Computed values

| Formula | Symmetry | Case | Method | Remark | Result |
|---|---|---|---|---|---|
| Ga2Al5P4As3 | P1 | neutral H interstitial, 28-atom cell | DFT (LDA) | - | calculated widest band gap in the vicinity of the Fermi level 1.219 eV; calculated energy separation between the highest filled and lowest empty states 0.000 eV |
| Tl5Te2Br | I4/mcm | neutral Tl-on-Te antisite, 32-atom cell, from the pure elements | hybrid DFT (HSE06) | doubtful: it includes the strain energy of another functional's geometry | E_form 2.6 eV |